Calculated properties

Task: estimate the transition-state theory on optB88-vdW//r2SCAN+rVV10 result for tetrakis(dimethylamido)hafnium adsorbed on a full inhibitor layer of 1,3-diisopropylimidazol-2-ylidene (bound by IiPr + H* → C9H17N2*; 0.7 per nm²) on a-SiO2 with a surface OH coverage of 4.1 per nm² (lateral cell area: 1.45 nm²) (remark: not checked against measurements; one patch of a glass that a learned potential made; the slab has a lower form; with estimated vibrations).
Answer: k_B T² d ln k_des/dT for molecular desorption at 250 °C 1.50 eV, log10 of the molecular desorption rate constant in s⁻¹ at 150 °C 4.5, log10 of the molecular desorption rate constant in s⁻¹ at 250 °C 7.9 and log10 of the molecular desorption rate constant in s⁻¹ at 350 °C 10.2